First-principles data

CF4 adsorbed on bare Ta(110), coverage 0.81 per nm², intact | r2SCAN+rVV10 (remark: the program warned about an electronic state) | minimum non-bonding separation of adsorbate F from surface Ta: 3.61 Å | largest adsorption-induced change in C-F bond length: 0.002 Å